Relaxed structures from a DFT study of Zn on Ge's site at the perfect screw dislocation in Ge (Fd-3m)

They can include metastable forms and reference structures, such as a clean host or a free molecule. Learned potentials proposed many of the starting structures, and made any amorphous part.

The defect in the dipole's cell (Ge575Zn), relaxed in r2SCAN:
576
Lattice="21.2816 -19.7002 2.0054 20.7081 19.7002 -2.014 0 0 16.0607" pbc="T T T"
Ge 30.174 10.253 -0.998
Ge 27.837 9.488 -0.771
Ge 13.865 6.899 -0.662
Ge 13.868 9.357 -0.725
Ge 25.524 6.197 -0.56
Ge 16.185 10.201 -0.58
Ge 23.174 10.285 -0.563
Ge 25.484 13.591 -0.602
Ge 18.554 6.136 -0.489
Ge 20.869 6.981 -0.477
Ge 20.856 9.441 -0.519
Ge 16.178 12.661 -0.538
Ge 23.164 12.747 -0.508
Ge 18.493 13.504 -0.463
Ge 18.588 3.678 -0.345
Ge 18.463 15.962 -0.32
Ge 20.772 16.822 -0.303
Ge 14.191 -0.475 0.045
Ge 16.449 0.377 -0.038
Ge 40.797 0.4 0.017
Ge 20.709 19.277 -0.045
Ge 5.833 0.471 0.086
Ge 30.077 0.545 0.324
Ge 14.119 -2.939 0.37
Ge 5.712 2.919 0.372
Ge 36.067 3.618 0.41
Ge 28.031 -2.819 0.504
Ge 33.753 2.75 0.541
Ge 8.045 3.67 0.626
Ge 11.828 -6.296 0.749
Ge 11.839 -3.876 0.667
Ge 8.044 6.149 0.727
Ge 30.45 -6.993 0.858
Ge 31.354 6.97 0.886
Ge 10.357 9.42 1.001
Ge 31.362 9.432 0.957
Ge 9.474 -6.987 1.087
Ge 10.358 6.953 1.085
Ge 32.774 -6.199 1.211
Ge 28.997 6.289 1.213
Ge 12.695 10.194 1.236
Ge 28.987 3.873 1.29
Ge 26.677 10.292 1.291
Ge 32.632 -3.759 1.363
Ge 7.06 -2.776 1.442
Ge 12.752 2.797 1.401
Ge 15.05 6.103 1.395
Ge 17.36 9.399 1.445
Ge 24.35 9.472 1.427
Ge 26.672 12.76 1.352
Ge 15.072 3.642 1.547
Ge 22.043 6.168 1.538
Ge 17.37 6.94 1.492
Ge 24.359 7.012 1.46
Ge 19.676 10.242 1.489
Ge 19.663 12.7 1.537
Ge 15.003 13.482 1.458
Ge 21.977 13.545 1.525
Ge 4.744 -3.641 1.568
Ge 35.007 -2.96 1.646
Ge 26.714 2.923 1.586
Ge 10.753 -0.568 1.673
Ge 19.764 2.857 1.698
Ge 22.071 3.708 1.675
Ge 21.941 16.002 1.672
Ge 34.938 -0.506 1.934
Ge 26.647 0.46 1.914
Ge 17.545 -0.453 2.031
Ge 24.389 -0.393 1.985
Ge 2.285 0.439 1.993
Ge 12.971 0.369 1.96
Ge 19.846 0.403 1.977
Ge 37.271 0.359 2.012
Ge 6.97 -0.341 2.116
Ge 20.033 -16.844 2.282
Ge 22.34 -15.986 2.299
Ge 22.254 -3.695 2.292
Ge 17.602 -2.911 2.272
Ge 24.564 -2.839 2.332
Ge 22.319 -13.528 2.432
Ge 19.962 -7 2.432
Ge 22.277 -6.152 2.439
Ge 15.293 -3.755 2.379
Ge 37.245 2.814 2.369
Ge 4.543 3.743 2.385
Ge 17.656 -12.767 2.479
Ge 24.635 -12.685 2.506
Ge 17.651 -10.305 2.528
Ge 24.635 -10.224 2.535
Ge 19.969 -9.46 2.48
Ge 15.305 -6.212 2.521
Ge 29.365 -3.599 2.525
Ge 15.336 -13.612 2.576
Ge 26.962 -6.917 2.595
Ge 10.625 -2.894 2.613
Ge 12.988 -9.496 2.739
Ge 26.954 -9.375 2.675
Ge 12.992 -7.046 2.742
Ge 32.549 3.641 2.681
Ge 29.294 -6.069 2.782
Ge 9.198 3.006 2.76
Ge 32.551 6.109 2.812
Ge 9.1 0.597 3.046
Ge 30.136 0.631 2.976
Ge 30.177 10.266 3.023
Ge 33.968 -7.055 3.241
Ge 8.298 -6.13 3.167
Ge 30.188 3.035 3.217
Ge 11.547 6.114 3.164
Ge 8.313 -3.656 3.285
Ge 11.55 3.643 3.31
Ge 27.849 7.021 3.291
Ge 13.862 9.394 3.296
Ge 27.845 9.481 3.277
Zn 31.613 -2.852 3.412
Ge 13.872 6.929 3.36
Ge 16.186 10.212 3.436
Ge 25.479 13.579 3.401
Ge 18.547 6.129 3.524
Ge 25.527 6.202 3.464
Ge 20.863 6.975 3.534
Ge 20.852 9.435 3.493
Ge 23.17 10.277 3.451
Ge 16.177 12.671 3.474
Ge 23.161 12.738 3.503
Ge 36.258 -3.759 3.618
Ge 3.538 -2.837 3.636
Ge 16.265 2.816 3.613
Ge 25.548 3.743 3.59
Ge 18.491 13.514 3.554
Ge 38.573 -2.913 3.707
Ge 23.243 2.895 3.704
Ge 18.577 3.669 3.666
Ge 18.459 15.975 3.697
Ge 20.767 16.826 3.715
Ge 27.998 -0.327 3.854
Ge 38.524 -0.455 3.955
Ge 3.374 -0.393 3.989
Ge 21.015 -0.418 4.014
Ge 16.311 0.369 3.983
Ge 23.298 0.439 3.983
Ge 40.827 0.401 4
Ge 20.689 19.281 3.997
Ge 13.991 -0.49 4.095
Ge 33.903 0.357 4.067
Ge 5.634 0.459 4.067
Ge 23.519 -16.807 4.278
Ge 18.853 -16.034 4.324
Ge 18.776 -3.729 4.295
Ge 21.083 -2.874 4.268
Ge 18.797 -6.187 4.434
Ge 25.81 -3.629 4.386
Ge 14.114 -2.939 4.384
Ge 31.699 -0.612 4.395
Ge 5.71 2.923 4.389
Ge 36.062 3.648 4.438
Ge 18.831 -13.57 4.465
Ge 25.81 -13.499 4.516
Ge 21.149 -12.721 4.45
Ge 21.146 -10.258 4.489
Ge 23.467 -9.412 4.528
Ge 16.482 -7.028 4.515
Ge 23.468 -6.948 4.468
Ge 28.159 -2.772 4.469
Ge 14.169 -12.785 4.631
Ge 16.484 -9.488 4.552
Ge 25.792 -6.094 4.563
Ge 11.78 -3.689 4.643
Ge 33.749 2.793 4.595
Ge 28.132 -12.678 4.689
Ge 14.168 -10.331 4.696
Ge 28.138 -10.218 4.697
Ge 11.783 -6.168 4.75
Ge 7.99 3.862 4.681
Ge 8.001 6.282 4.756
Ge 30.465 -9.416 4.949
Ge 30.484 -6.947 4.859
Ge 31.362 6.951 4.89
Ge 10.366 9.439 5.012
Ge 31.359 9.417 4.966
Ge 9.467 -6.968 5.114
Ge 10.355 6.976 5.091
Ge 32.84 -6.248 5.242
Ge 32.883 -3.823 5.245
Ge 29.045 6.156 5.252
Ge 12.698 10.207 5.284
Ge 26.659 10.316 5.304
Ge 7.07 -2.817 5.422
Ge 12.762 2.759 5.446
Ge 29.05 3.68 5.358
Ge 15.049 6.087 5.407
Ge 24.344 9.472 5.443
Ge 26.655 12.772 5.372
Ge 17.369 6.933 5.508
Ge 24.351 7.012 5.476
Ge 17.361 9.396 5.458
Ge 19.679 10.24 5.502
Ge 19.669 12.702 5.548
Ge 15.017 13.482 5.485
Ge 21.985 13.549 5.538
Ge 4.75 -3.662 5.568
Ge 26.72 2.92 5.602
Ge 15.08 3.62 5.565
Ge 22.036 6.172 5.551
Ge 35.134 -2.951 5.667
Ge 9.068 0.55 5.688
Ge 19.757 2.859 5.708
Ge 22.063 3.712 5.686
Ge 21.953 16.009 5.682
Ge 26.849 0.468 5.885
Ge 17.54 -0.456 5.994
Ge 35.179 -0.479 5.951
Ge 6.852 -0.389 5.98
Ge 24.529 -0.385 5.994
Ge 19.823 0.403 5.962
Ge 37.433 0.379 6.025
Ge 12.852 0.324 6.123
Ge 2.283 0.436 6.06
Ge 20.042 -16.844 6.29
Ge 22.349 -15.993 6.308
Ge 22.277 -3.684 6.302
Ge 17.593 -2.911 6.276
Ge 24.598 -2.832 6.345
Ge 22.328 -13.532 6.445
Ge 19.971 -6.99 6.45
Ge 15.288 -3.76 6.396
Ge 37.277 2.824 6.37
Ge 4.538 3.742 6.398
Ge 17.66 -12.753 6.498
Ge 24.644 -12.687 6.52
Ge 17.657 -10.293 6.545
Ge 24.64 -10.227 6.55
Ge 19.975 -9.45 6.498
Ge 15.304 -6.218 6.527
Ge 22.289 -6.143 6.455
Ge 15.343 -13.592 6.603
Ge 26.968 -6.938 6.61
Ge 29.322 -3.64 6.638
Ge 9.199 2.875 6.626
Ge 12.981 -9.497 6.722
Ge 26.966 -9.406 6.681
Ge 12.982 -7.036 6.706
Ge 32.512 3.637 6.723
Ge 29.292 -6.112 6.799
Ge 10.624 -3.022 6.776
Ge 32.527 6.111 6.839
Ge 31.725 -0.573 6.977
Ge 30.174 10.252 7.032
Ge 10.723 -0.612 7.06
Ge 8.277 -6.126 7.192
Ge 31.678 -3 7.197
Ge 11.527 6.11 7.169
Ge 33.98 -7.038 7.296
Ge 8.272 -3.657 7.334
Ge 11.51 3.636 7.292
Ge 27.838 7.033 7.257
Ge 13.873 9.353 7.304
Ge 27.838 9.483 7.262
Ge 30.201 2.876 7.389
Ge 13.867 6.896 7.371
Ge 25.483 13.59 7.43
Ge 18.554 6.137 7.541
Ge 25.526 6.194 7.469
Ge 20.856 9.442 7.512
Ge 16.188 10.2 7.454
Ge 23.173 10.285 7.469
Ge 16.186 12.66 7.49
Ge 23.163 12.748 7.523
Ge 36.309 -3.761 7.646
Ge 3.559 -2.841 7.642
Ge 16.282 2.823 7.638
Ge 25.543 3.735 7.606
Ge 20.869 6.981 7.553
Ge 18.499 13.506 7.57
Ge 38.599 -2.91 7.749
Ge 23.235 2.893 7.709
Ge 18.588 3.678 7.685
Ge 18.485 15.964 7.718
Ge 20.785 16.822 7.734
Ge 33.857 0.33 7.912
Ge 23.289 0.433 7.946
Ge 38.529 -0.455 8.019
Ge 3.514 -0.392 8.011
Ge 20.988 -0.419 7.999
Ge 27.865 -0.38 8.026
Ge 16.449 0.377 7.991
Ge 40.809 0.406 8.043
Ge 20.714 19.278 7.986
Ge 14.19 -0.475 8.074
Ge 5.833 0.471 8.116
Ge 23.512 -16.805 8.303
Ge 18.872 -16.019 8.334
Ge 18.77 -3.724 8.301
Ge 21.078 -2.874 8.272
Ge 18.788 -6.185 8.447
Ge 25.774 -3.658 8.417
Ge 14.116 -2.939 8.398
Ge 30.076 0.557 8.357
Ge 5.711 2.92 8.401
Ge 36.075 3.629 8.44
Ge 18.843 -13.562 8.476
Ge 25.81 -13.499 8.54
Ge 21.156 -12.718 8.461
Ge 21.149 -10.259 8.502
Ge 23.466 -9.416 8.541
Ge 16.472 -7.028 8.531
Ge 23.462 -6.956 8.487
Ge 28.095 -2.812 8.549
Ge 16.476 -9.488 8.568
Ge 25.783 -6.119 8.576
Ge 33.763 2.763 8.572
Ge 14.151 -12.775 8.651
Ge 14.149 -10.307 8.709
Ge 28.129 -10.206 8.744
Ge 11.837 -3.876 8.696
Ge 8.044 3.67 8.655
Ge 28.123 -12.661 8.755
Ge 11.827 -6.296 8.778
Ge 8.044 6.15 8.755
Ge 30.469 -6.962 8.881
Ge 31.354 6.97 8.916
Ge 30.465 -9.43 8.97
Ge 10.358 9.42 9.029
Ge 31.36 9.431 8.988
Ge 9.473 -6.987 9.117
Ge 10.358 6.952 9.114
Ge 32.783 -6.16 9.251
Ge 32.776 -3.679 9.345
Ge 28.992 3.861 9.332
Ge 28.999 6.281 9.252
Ge 12.695 10.189 9.262
Ge 26.677 10.291 9.322
Ge 12.751 2.796 9.429
Ge 15.052 6.098 9.425
Ge 26.672 12.76 9.383
Ge 7.057 -2.776 9.473
Ge 17.37 6.937 9.524
Ge 24.36 7.01 9.489
Ge 17.361 9.398 9.477
Ge 24.35 9.471 9.457
Ge 19.677 10.24 9.521
Ge 15.007 13.479 9.487
Ge 4.741 -3.642 9.6
Ge 35.107 -2.938 9.641
Ge 26.713 2.922 9.618
Ge 15.072 3.637 9.578
Ge 22.044 6.167 9.567
Ge 19.664 12.7 9.57
Ge 21.977 13.545 9.559
Ge 10.752 -0.568 9.703
Ge 19.764 2.856 9.727
Ge 22.071 3.705 9.704
Ge 21.943 16.002 9.712
Ge 34.989 -0.487 9.936
Ge 26.638 0.457 9.939
Ge 24.38 -0.394 10.016
Ge 2.287 0.439 10.023
Ge 12.97 0.368 9.989
Ge 19.846 0.401 10.005
Ge 37.305 0.373 10.034
Ge 17.544 -0.453 10.059
Ge 6.968 -0.342 10.147
Ge 20.039 -16.839 10.311
Ge 22.344 -15.983 10.328
Ge 22.245 -3.697 10.316
Ge 17.6 -2.911 10.297
Ge 15.292 -3.755 10.406
Ge 24.55 -2.841 10.353
Ge 37.256 2.823 10.396
Ge 4.542 3.739 10.416
Ge 22.322 -13.524 10.462
Ge 17.659 -12.763 10.509
Ge 24.636 -12.683 10.536
Ge 19.969 -9.459 10.509
Ge 19.961 -6.999 10.461
Ge 22.275 -6.154 10.467
Ge 15.339 -13.605 10.606
Ge 17.652 -10.302 10.558
Ge 24.637 -10.222 10.566
Ge 26.961 -6.918 10.634
Ge 15.304 -6.212 10.55
Ge 10.624 -2.894 10.643
Ge 26.954 -9.377 10.706
Ge 29.319 -3.646 10.693
Ge 32.55 3.641 10.706
Ge 12.987 -9.497 10.769
Ge 12.991 -7.047 10.772
Ge 29.299 -6.12 10.827
Ge 9.196 3.004 10.789
Ge 32.546 6.109 10.844
Ge 30.093 0.6 10.982
Ge 9.098 0.595 11.076
Ge 30.176 10.266 11.053
Ge 8.298 -6.13 11.197
Ge 11.546 6.109 11.193
Ge 33.977 -7.058 11.256
Ge 8.313 -3.656 11.315
Ge 30.197 3.01 11.26
Ge 11.549 3.638 11.339
Ge 27.847 7.021 11.323
Ge 13.862 9.386 11.321
Ge 27.845 9.481 11.309
Ge 31.627 -2.886 11.379
Ge 13.871 6.921 11.389
Ge 25.48 13.579 11.431
Ge 25.525 6.201 11.494
Ge 20.854 9.433 11.524
Ge 16.184 10.208 11.469
Ge 23.171 10.276 11.481
Ge 16.171 12.669 11.507
Ge 23.162 12.736 11.534
Ge 36.274 -3.762 11.643
Ge 16.265 2.813 11.644
Ge 25.545 3.742 11.621
Ge 18.547 6.126 11.554
Ge 20.863 6.972 11.564
Ge 18.486 13.512 11.588
Ge 38.582 -2.915 11.743
Ge 3.538 -2.837 11.673
Ge 23.24 2.895 11.735
Ge 18.577 3.665 11.696
Ge 18.444 15.971 11.74
Ge 20.757 16.825 11.756
Ge 27.963 -0.338 11.896
Ge 38.532 -0.455 11.986
Ge 3.373 -0.393 12.022
Ge 21.009 -0.419 12.044
Ge 16.311 0.366 12.014
Ge 23.292 0.44 12.015
Ge 40.833 0.4 12.032
Ge 20.684 19.278 12.033
Ge 13.991 -0.491 12.124
Ge 33.962 0.367 12.068
Ge 5.632 0.457 12.099
Ge 23.519 -16.808 12.308
Ge 18.767 -3.731 12.321
Ge 21.07 -2.876 12.291
Ge 18.861 -16.028 12.354
Ge 25.741 -3.64 12.425
Ge 14.116 -2.94 12.414
Ge 31.744 -0.569 12.355
Ge 5.708 2.919 12.42
Ge 18.834 -13.567 12.494
Ge 25.806 -13.504 12.546
Ge 21.15 -12.721 12.48
Ge 21.143 -10.26 12.519
Ge 16.479 -7.03 12.545
Ge 23.456 -6.955 12.5
Ge 18.793 -6.19 12.463
Ge 28.054 -2.778 12.535
Ge 36.066 3.642 12.469
Ge 16.482 -9.49 12.582
Ge 23.461 -9.417 12.558
Ge 25.774 -6.107 12.595
Ge 33.747 2.797 12.62
Ge 14.167 -12.788 12.662
Ge 28.127 -12.688 12.719
Ge 14.166 -10.332 12.726
Ge 28.128 -10.231 12.73
Ge 11.781 -3.689 12.673
Ge 7.988 3.856 12.711
Ge 11.783 -6.168 12.78
Ge 7.997 6.274 12.787
Ge 30.461 -6.988 12.907
Ge 31.359 6.951 12.922
Ge 30.457 -9.448 12.986
Ge 10.359 9.418 13.047
Ge 31.357 9.417 12.997
Ge 9.467 -6.968 13.144
Ge 10.352 6.959 13.123
Ge 32.816 -6.303 13.252
Ge 32.82 -3.884 13.318
Ge 29.042 6.153 13.282
Ge 12.69 10.191 13.305
Ge 26.657 10.319 13.333
Ge 29.048 3.674 13.391
Ge 15.048 6.086 13.438
Ge 26.656 12.774 13.401
Ge 7.072 -2.817 13.454
Ge 12.762 2.757 13.477
Ge 17.368 6.931 13.538
Ge 24.349 7.012 13.506
Ge 17.36 9.394 13.489
Ge 24.344 9.472 13.474
Ge 19.679 10.238 13.532
Ge 14.999 13.478 13.516
Ge 4.752 -3.661 13.601
Ge 26.714 2.923 13.635
Ge 15.079 3.618 13.596
Ge 22.035 6.171 13.582
Ge 19.668 12.699 13.58
Ge 21.984 13.547 13.568
Ge 35.096 -2.946 13.656
Ge 9.069 0.549 13.719
Ge 19.756 2.857 13.739
Ge 22.061 3.712 13.717
Ge 21.952 16.008 13.715
Ge 26.835 0.475 13.927
Ge 17.539 -0.458 14.026
Ge 35.173 -0.482 13.985
Ge 6.853 -0.39 14.012
Ge 24.515 -0.385 14.027
Ge 19.822 0.401 13.995
Ge 2.279 0.434 14.093
Ge 37.433 0.37 14.055
Ge 12.853 0.323 14.154
Ge 20.044 -16.845 14.321
Ge 22.35 -15.996 14.339
Ge 22.241 -3.689 14.332
Ge 17.593 -2.912 14.307
Ge 15.288 -3.761 14.427
Ge 24.546 -2.834 14.372
Ge 37.273 2.816 14.403
Ge 4.536 3.736 14.429
Ge 22.326 -13.536 14.475
Ge 17.659 -12.757 14.528
Ge 19.97 -9.455 14.528
Ge 19.962 -6.996 14.481
Ge 22.277 -6.149 14.484
Ge 15.34 -13.597 14.634
Ge 24.64 -12.694 14.551
Ge 17.652 -10.297 14.576
Ge 24.632 -10.235 14.579
Ge 26.95 -6.953 14.639
Ge 15.303 -6.219 14.558
Ge 26.957 -9.419 14.714
Ge 12.981 -7.037 14.737
Ge 29.256 -3.655 14.658
Ge 9.199 2.873 14.658
Ge 12.981 -9.497 14.753
Ge 29.272 -6.129 14.84
Ge 10.627 -3.022 14.808
Ge 32.509 3.634 14.755
Ge 32.525 6.11 14.869
Ge 31.711 -0.637 15
Ge 10.724 -0.613 15.091
Ge 8.278 -6.126 15.223
Ge 31.607 -3.057 15.25
Ge 11.526 6.106 15.203
Ge 33.969 -7.06 15.316
Ge 11.511 3.633 15.325
Ge 27.834 7.04 15.283
Ge 8.275 -3.657 15.365
Ge 30.2 2.866 15.419
Ge 25.54 3.74 15.64
Ge 36.221 -3.768 15.68
Ge 3.559 -2.841 15.673
Ge 16.282 2.823 15.67
Ge 23.233 2.894 15.741
Ge 38.544 -2.914 15.783
Ge 33.838 0.306 15.942
Ge 3.514 -0.393 16.043
Ge 20.986 -0.42 16.033
Ge 23.286 0.437 15.982
Ge 38.508 -0.46 16.06
Ge 27.857 -0.383 16.055
Ge 23.509 -16.809 16.335
Ge 18.765 -3.726 16.338
Ge 21.072 -2.874 16.31
Ge 18.869 -16.025 16.365
Ge 25.725 -3.667 16.427
Ge 18.839 -13.567 16.507
Ge 21.153 -12.722 16.491
Ge 21.143 -10.264 16.533
Ge 23.451 -6.964 16.515
Ge 18.786 -6.186 16.478
Ge 25.805 -13.507 16.571
Ge 16.476 -9.49 16.599
Ge 23.461 -9.422 16.571
Ge 16.47 -7.03 16.563
Ge 25.77 -6.124 16.605
Ge 14.15 -12.777 16.682
Ge 14.148 -10.309 16.74
Ge 28.117 -12.673 16.786
Ge 28.119 -10.222 16.775
Ge 30.453 -9.452 17.001
